Simulation summary

initially bare amorphous HfO2, then modified (O replaced by 2 F: 7.5 per nm²), recoil ejection of HfF from the surface, kick along the outward normal to the group HfF as a whole, which has 1 Hf-O and 5 Hf-F bonds to the surface and whose Hf lies 2.21 Å below the highest atom, 1.19 nm² cell at 0 K, one trajectory after a recoil of 15.19 eV, the departing fragment being the kicked atoms with any ligands that hung on them, less any that have broken away | r2SCAN molecular dynamics (remark: may be off, as the trajectory didn't conserve energy well; a learned potential made the glass) | rise of the departing fragment (at 14.75 fs): 0.56 Å | rise of the departing fragment (at 27.58 fs): 1.00 Å | rise of the departing fragment (at 46.87 fs): 1.57 Å | rise of the departing fragment (at 65.16 fs): 2.02 Å | rise of the departing fragment (at 87.57 fs): 2.51 Å | rise of the departing fragment (at 116.18 fs): 3.02 Å